{"formula": "VSnF4", "sg": "P2_1/c, No. 14", "xc": "r2SCAN+U+rVV10", "maximum atomic magnetic moment μ_max [μ_B]": 2.26, "saturation magnetization [T]": 0.00, "energy by which FM order is favored over the best competing order [meV per magnetic atom]": -6}